First-principles data

| crystal | space group | system | theory | remark | result |
|---|---|---|---|---|---|
| monoclinic hafnium dioxide | - | complex of the hydrogen interstitial and strontium incorporated on the hafnium sublattice, total magnetic moment 1 μB for q = -2 and 0 μB for q = -3 | DFT (r2SCAN) | one charge is never the lowest (negative U); the pair isn't bound at some charges; one vibration describes it poorly; the host also self-traps holes; from an extrapolated curve; such barriers missed their lab check, and real ones can be far lower | classical capture barrier from the configuration-coordinate curves (hole capture at charge -3) 0.17 eV |
| β-trisilicon tetranitride | P63/m | iridium interstitial, total magnetic moment 0 μB for q = -1 and 1 μB for q = -2 | DFT (r2SCAN) | one charge is never the lowest (negative U); such barriers missed their lab check, and real ones can be far lower | classical capture barrier from the configuration-coordinate curves (electron capture at charge -1) 0.16 eV |